Computed values

HSE06+D3(BJ) gives 3R-TaS₂ (R3m) (+1% biaxial strain in the (0001) plane) a computed band gap of 0.00 eV.